## adsorbate-free C54-TiSi2(001) with respect to amorphous SiO2 with 4.1 surface OH groups/nm², initial uptake of dichlorobis(cyclopentadienyl)hafnium with no inhibitor, precursor at 10 Pa
transition-state theory on r2SCAN+rVV10 (no better than guessing on published processes) results
remark: this method missed its lab check on sticking probabilities; first steps on ideal surfaces, not a film's selectivity; one patch of a glass that a learned potential made; the reference surface relaxed to a lower form; the slab has a lower form; this approach missed its lab check on selectivity; uptake on SiO2 may be too low; uptake on TiSi2(001) may be too high
base-10 logarithm of the TiSi2(001)-to-SiO2 uptake rate ratio at 250 °C: 3.0
base-10 logarithm of the TiSi2(001)-to-SiO2 uptake rate ratio at 350 °C: 3.6